Compound  Case  Theory  Result
Si-terminated IrSi(011) slab with one Mo atom substituted for Si in its uppermost atomic plane  unit cell with b < a < c  rev-vdW-DF2  Mo height above the topmost atoms of the clean surface 0.42 angstrom; distance of Mo from the ideal lattice position 0.44 angstrom; Mo–Ir nearest-neighbour distance 2.48 angstrom; Mo–Si nearest-neighbour distance 2.76 angstrom; partial charge on Mo from Bader analysis 0.79 e; maximum relaxation distance of any host atom 0.13 angstrom
Mo_Ta defect 4.0 Å beneath the Al-terminated (110) surface of Al3Ta  -  rev-vdW-DF2  Mo height above the topmost atoms of the clean surface -3.99 angstrom; distance of Mo from the ideal lattice position 0.02 angstrom; Mo–Al nearest-neighbour distance 2.68 angstrom; partial charge on Mo from Bader analysis -1.45 e; maximum relaxation distance of any host atom 0.03 angstrom
single Mo-for-Pd substitution in the uppermost atomic plane of Pd(111)  -  rev-vdW-DF2  Mo height above the topmost atoms of the clean surface -0.26 angstrom; distance of Mo from the ideal lattice position 0.26 angstrom; Mo–Pd nearest-neighbour distance 2.54 angstrom; partial charge on Mo from Bader analysis 1.02 e; maximum relaxation distance of any host atom 0.08 angstrom